We ran transition-state theory with Eckart tunneling on ωB97M-V//ωB97X-D3(BJ) on the vapor-phase conversion of SiHCl3 and BH3 into SiH2Cl2 and BH2Cl by exchange of ligands (remark: not checked against measurements) and found that its log10 of the reaction efficiency k/k_coll at 100 °C in the high-pressure limit is -11.8, its log10 of the reaction efficiency k/k_coll at 200 °C in the high-pressure limit is -10.2, its log10 of the reaction efficiency k/k_coll at 300 °C in the high-pressure limit is -9.1 and its log10 of the reaction efficiency k/k_coll at 400 °C in the high-pressure limit is -8.4.
We ran r2SCAN-D4//PBE0-D3(BJ) on the gas-phase reaction MoCpMe(CO)3 + SiH4 → MoCpH(CO)3 + SiH3Me (remark: not checked against measurements) and found that its ΔrH(298 K) is -77.3 kJ mol⁻¹.
When the reaction cyclo[C(CHCH)CHCHCHCH]* → cyclo[C(CHC)CHCHCHCH]* + H* on Rh(111) is calculated with rev-vdW-DF2, the r(C···H) of the scissile bond in the transition structure is 1.59 Å, the TS imaginary mode frequency with a frozen slab (absolute value) is 803 cm^-1, the q_Bader(ads) at the TS is -0.42 e and the ZPE correction to the forward barrier is -0.14 eV.
We ran PBE0-D3(BJ)/SMD//B3LYP-D4 with no outer waters and a literature proton hydration energy on the reaction of [VO2(OH)2]⁻ with Cl⁻ and H⁺ in water to give [VO2Cl(OH)]⁻ and H2O (remark: not checked against measurements, and ωB97M-V/SMD's mean absolute error on binding constants is 8.1 log units) and found that its log_10 K (25 °C) is 10.1.
When the gas-phase reaction Ga(iBu)3 → GaH(iBu)2 + Me2C=CH2 is calculated with r2SCAN-D4//PBE0-D3(BJ) (remark: the same calculation in ωB97M-V missed its lab check), the enthalpy of activation, ΔH‡, at T = 298 K for one step is 109.3 kJ mol⁻¹.
We ran r²SCAN on Ru on Hf's site in monoclinic HfO2 (P21/c) (net spin 3 μB at charge +1 and 2 μB at charge 0) and found that its mass-weighted atomic displacement between the relaxed +1 and 0 charge states is 1.54 amu^½ Å and its max. atomic displacement, +1/0 is 0.13 Å.
When the reaction TaCp(NH)(CO)* → TaCpN(CO)* + H* on N-terminated ε-TaN(10-11) is calculated with harmonic transition-state theory on optB88-vdW//rev-vdW-DF2 (remark: the same calculation in rev-vdW-DF2 missed its lab check on barriers), the log10 kf(200 °C) in s⁻¹ is 1.5, the log10 kf(300 °C) in s⁻¹ is 3.6, the log10 kf(400 °C) in s⁻¹ is 5.0 and the log10 of the reverse rate constant in s⁻¹ at 300 °C, per site at unit coverages is -0.3.
When the gas-phase dissociative electron attachment e⁻ + MoHF3 → MoHF2 + F⁻ is calculated with B2GP-PLYP-D3(BJ)//ωB97X-D3(BJ) (remark: not checked against measurements), the thermochemical onset at 0 K is 1.84 eV.
When a free pair of neutral molybdenum and osmium atoms (lowest electronic state found, relative to the separate atoms) is calculated with scalar-relativistic CCSD(T) (remark: not checked against measurements; less sure, as one determinant describes the pair poorly), the potential energy of interaction with the atoms 0.4 Å apart is 7316.1 eV and the potential energy of interaction with the atoms 1 Å apart is 225.7 eV.
We ran DD-PBE0 on HSE06 geometries on a vacant O site (Va_O) in ordered Hf0.5Zr0.5O2 (No. 7) (polar orthorhombic phase, Hf and Zr in alternate (001) planes, charge -1, spin 1/2, on the O site with 2 Hf and 2 Zr at a mean 2.19 Å, about C1 symmetry, nucleus: O with 2 Zr at 2.01 to 2.22 Å and 1 Hf at 2.08 Å, 2.22 Å from the atom with the most spin) and found that its isotropic hyperfine interaction with the oxygen-17 nucleus is -9.22 MHz, its ¹⁷O dipolar hyperfine coupling T (A∥ = a_iso + 2T) is -3.16 MHz, its ¹⁷O NQCC is 1.66 MHz and its net unpaired spin inside the atomic Voronoi polyhedron is 0.048 electrons.
We ran r²SCAN on an In atom (bonded to 6 O; 3.88 Å from the defect) at interstitial H (charge -1; as a hydroxyl; nearest metals Zn at 2.6 Å, In at 2.6 Å, Zn at 3.0 Å, In at 3.0 Å and In at 3.2 Å) in amorphous In-Ga-Zn-O (In:Ga:Zn = 5:1:3) (remark: such values missed their lab check, which had only other elements; a learned potential made the glass; it may ionize in a larger cell; metals trap two of the electrons, and in HSE06 such forms are almost never as stable as charge +1; includes a lasting rearrangement of the glass) and found that its ¹¹⁵In quadrupolar coupling constant C_Q is -228 MHz and its quadrupolar asymmetry is 0.80.
We ran HSE06 + Boltzmann transport with a constant mean free path on Nb1 Sn2 (No. 70) (r2SCAN structure, axes a < b < c) (remark: the same calculation in r2SCAN missed its lab check; a component's sign depends on the scattering that is assumed) and found that its weak-field ordinary Hall coefficient at 295 K with the magnetic field along the a axis is -1.69 ×10⁻¹⁰ m³/C, its ordinary RH (B ∥ b, B → 0, 295 K) is 3.50 ×10⁻¹⁰ m³/C, its 295 K low-field ordinary Hall coefficient (B along c, electrons negative, holes positive) is -1.69 ×10⁻¹⁰ m³/C and its ordinary Hall coefficient R0 in the weak-field limit at 295 K, averaged over directions (negative for electron-like carriers) is 0.040 ×10⁻¹⁰ m³/C.
When the CH3NC(CH3)NCHO + O → CH3NC(CH3)NCO + OH reaction with all species adsorbed on Cu(111) is calculated with r2SCAN+rVV10//rev-vdW-DF2 (remark: the same calculation in rev-vdW-DF2 missed its lab check), the transition-state energy relative to the separately adsorbed reactants is 1.42 eV.
We ran r²SCAN on substitutional Ag on the Si site (Ag_Si) in β-Si3N4 (No. 176) (net spin 3 μB at charge 0 and 2 μB at charge -1) and found that its mass-weighted atomic displacement between the relaxed 0 and -1 charge states is 1.68 amu^½ Å and its max. atomic displacement, 0/-1 is 0.13 Å.
When (tert-butyl)(dimethylamino)dimethylsilane adsorbed on amorphous Al2O3 film surface with an areal OH density of 7.2/nm² (1.11 nm² cell) is calculated with transition-state theory on rev-vdW-DF2//r2SCAN+rVV10 (remark: not checked against measurements; one patch of a glass that a learned potential made; the slab has a lower form), the Arrhenius activation energy of molecular desorption at 250 °C is 0.89 eV, the log10 of the molecular desorption rate constant in s⁻¹ at 150 °C is 8.5, the log10 of the molecular desorption rate constant in s⁻¹ at 250 °C is 10.5, the log10 of the molecular desorption rate constant in s⁻¹ at 350 °C is 11.9 and the log10 of the molecular desorption rate constant in s⁻¹ at 450 °C is 12.8.
We ran ωB97M-V//ωB97X-D3(BJ) on the product complex of the gas-phase ligand exchange TiF4 + Al(N(CH3)2)3 → Ti(N(CH3)2)F3 + Al(N(CH3)2)2F (singlet) (remark: not checked against measurements) and found that its enthalpy change from the free reactants at 298 K is -208.3 kJ mol⁻¹.
We ran r²SCAN on a V_O defect in the vicinity of the polar-face 4H-SiC/nitrided SiO2 interface (0.9 Å into the amorphous SiO2 from interface 1, the Si face, (0001), of 4H-SiC against nitrided SiO2) (remark: one site in one model; shallow levels aren't counted) and found that its stable charge state across the 4H-SiC band gap is 0.00 e.
We ran r2SCAN ΔSCF on r2SCAN+rVV10 geometries on a surface O atom (bonded to H and Zn, and to Ga of the adsorbate; 0.5 Å above the adsorbate-free surface's top heavy atom) beside the adsorbed product of the step O-GaEt2* + H2O → O-GaEt(OH)* + C2H6 (earlier: GaEt3 binds at O-H and loses Et as C2H6) on (0001) face of wurtzite-structure ZnO after hydroxylation, carrying 5.6 OH bridges per nm² (coverage 0.92 per nm²) (remark: its lab check passed, but had no case like this; the slab has an unscreened polarization field; the slab's own field lowers the top's lines by roughly 0.2 eV against the substrate's; the product may have lower forms) and found that its O 1s XPS binding energy referred to the vacuum level of the surface before adsorption and calibrated to a single measured peak is 534.85 eV, its O 1s core-level shift with respect to the substrate line is 1.57 eV and its initial-state part of BE(O 1s) − BE(substrate O 1s) is 0.43 eV.
We ran ωB97X-D3(BJ) on gaseous BEt (name: ethylboron) and found that its Hirshfeld atomic charge of B is 0.00 e and its ethyl ligand charge (Hirshfeld) is 0.00 e.
We ran r2SCAN on HSE06 geometries on a vacancy–F defect pair (Va_Ga–F_O) in beta-Ga2O3 (charge +1, spin 3/2, on the Ga site with 4 O at a mean 1.84 Å and the O site with 3 Ga at a mean 1.91 Å, about Cs symmetry, nucleus: Ga with 4 O at 1.82 to 1.87 Å, 1.87 Å from the atom with the most spin, mean of 2 alike) (remark: the ground state is unsure; the isotropic part lacks core polarization; in a test radical the isotropic part was over 25% off the all-electron value) and found that its Fermi contact term for ⁶⁹Ga is -34.7 MHz and its axial hyperfine coupling constant b of ⁶⁹Ga (with A∥ = a + 2b) is 0.61 MHz.
When Ta(CH3O)* + H* → Ta* + CH3OH* on the aluminum-terminated (110) surface of Al3Ta is calculated with harmonic transition-state theory on RPBE//rev-vdW-DF2 (remark: only an estimate, as no saddle converged), the log10 of the site-normalized forward rate constant in s⁻¹ at unit coverages, 200 °C is -10.7, the log10 of the site-normalized forward rate constant in s⁻¹ at unit coverages, 300 °C is -6.7, the log10 of the site-normalized forward rate constant in s⁻¹ at unit coverages, 400 °C is -3.8 and the log10 of the reverse rate constant in s⁻¹ at 300 °C, per site at unit coverages is 8.5.
We ran r2SCAN+rVV10 on Zn-doped tetragonal (P42/nmc) Hf0.5Zr0.5O2 with Zn on 9.38% of cation sites and compensating vacancies on 4.69% of O sites (stress-free, one quasi-random Zr15Hf14Zn3O61 cell) (remark: the tetragonal cell is distorted, and is tetragonal only on average) and found that its effective CN of O is 3.4 and its mean bond length at O sites is 2.132 Å.
We ran RPBE at r2SCAN's lattice on a P–F defect pair (P_C–F_C) in 4H-SiC (No. 186) (4H polytype, charge 0, C1 symmetry) (remark: the structure may be metastable in r2SCAN) and found that its d(F–Si) at the defect is 1.628 Å.
When an O atom (bonded to 1 In, 1 Ga and 1 Zn; 3.03 Å from the defect) at interstitial H (charge -1; as H on metal; nearest metals In at 1.8 Å, Zn at 2.7 Å, Zn at 2.7 Å, Ga at 2.9 Å and Ga at 3.3 Å) in amorphous InGaZnO4 of low density (5.24 g/cm³) is calculated with HSE06 on r2SCAN geometries (remark: such values missed their lab check; a learned potential made the glass; usually not the lowest form at this charge), the ¹⁷O quadrupole coupling C_Q (eQV_zz/h) is 5.79 MHz.
When an H atom (neighbours Zn at 2.05 Å (which has 3 O); nearest O at 2.64 and 2.89 Å; H at 0.764 Å) at an O vacancy holding two H (charge +1; as H2; the missing O was bonded to 2 Ga and 2 Zn; nearest metals Ga at 1.9 Å, Zn at 2.4 Å, Zn at 3.0 Å, Zn at 3.0 Å and Ga at 3.1 Å) in amorphous ternary oxide containing gallium and zinc in a mole ratio of 1 to 1 is calculated with r²SCAN (remark: a learned potential made the glass; this form is never the stable one in HSE06), the atomic s spin population ρs in the PAW sphere is -0.002 electrons.
We ran transition-state theory on ωB97M-V//r2SCAN+rVV10 on HfI4 adsorbed on a full inhibitor layer of bis(dimethylamino)dimethylsilane (bound by SiMe2(NMe2)2 + H* → SiC4H12N* + C2H7N; 2.1 per nm²) on amorphous SiO2 with 4.1 OH per nm² (1.45 nm² cell) (remark: not checked against measurements; one patch of a glass that a learned potential made; the slab has a lower form; with estimated vibrations) and found that its Arrhenius activation energy of molecular desorption at 250 °C is 1.15 eV, its log10 of the molecular desorption rate constant in s⁻¹ at 150 °C is 4.9, its log10 of the molecular desorption rate constant in s⁻¹ at 250 °C is 7.5 and its log10 of the molecular desorption rate constant in s⁻¹ at 350 °C is 9.3.
We ran LDA on r2SCAN+rVV10 geometries on a shorted metal-ferroelectric-metal structure of Pca2_1 HfO2(001) with Zr-terminated ZrN(111) as top and bottom electrodes (8 cation planes thick, rock-salt ZrN strained to fit the film, abrupt single-domain model, polarization counted from cubic fluorite) (remark: the same calculation in r2SCAN+rVV10 missed its lab check; the electrode is strained by up to 6.9%; includes any change in the interface's bonding) and found that its change in the interfacial barrier EC − EF on ferroelectric switching (P away from minus toward the electrode) is 0.38 eV.
When one F atom replacing one O atom in amorphous In-Ga-Zn oxide (In:Ga:Zn atomic ratio 2:1:3) (at an O site originally bonded to Zn at 1.94 Å, Zn at 1.97 Å, In at 2.12 Å, In at 2.27 Å, Fermi level at the conduction band minimum, against ½F2 and ½O2) is calculated with HSE (remark: a learned potential made the glass; not checked against measurements; one site in one model; the ion has left its site, so it's more like an interstitial near a neutral vacancy), the formation energy in charge state -1 is 0.11 eV.
When the transfer of one hydrogen atom from adsorbed AlH(N(CH3)3) to the Al/Ir-terminated IrAl(110) surface (leaving adsorbed Al(N(CH3)3)) is calculated with harmonic transition-state theory on RPBE//rev-vdW-DF2, the log10 of the reverse rate constant in s⁻¹ at 300 °C, per site at unit coverages is 9.5.
We ran PBE0-D3(BJ)/SMD//B3LYP-D4 on the aqueous cleavage of the P-O bond of [PH(O)(OH)-OPH(O)2]⁻ by water (3 further explicit waters, in pure water, direct path with no adduct) (remark: this method missed its lab check) and found that its Gibbs energy change ΔG for forming the prereaction complex from the separated reactants at 25 °C is -14.2 kJ mol⁻¹, its Gibbs energy of the transition state relative to the separated reactants (P-O forms, P-O breaks and H transfer, 25 °C) is 88.2 kJ/mol and its ΔG of the product complex vs. separated reactants (25 °C) is -40.0 kJ mol⁻¹.
We ran rev-vdW-DF2 on the reaction Ru(CH3C(CH2)C(CH2)CH2)* → Ru* + CH3C(CH2)C(CH2)CH2* on Al-terminated RuAl(100) (remark: DFT didn't follow the whole path) and found that its r(Ru···C) of the scissile bond in the transition structure is 2.08 Å, its TS imaginary mode frequency with a frozen slab (absolute value) is 55 cm^-1, its q_Bader(ads) at the TS is -1.96 e and its ZPE correction to the forward barrier is -0.02 eV.
We ran B2GP-PLYP-D3(BJ)//ωB97X-D3(BJ) on the gas-phase dissociative ionization e⁻ + Ta(NtBu)(NEtMe)2 → Ta(NEtMe)2⁺ (rearranged) + NtBu + 2 e⁻ (remark: not checked against measurements; a ground state's spin is unsure) and found that its thermochemical onset at 0 K is 11.61 eV.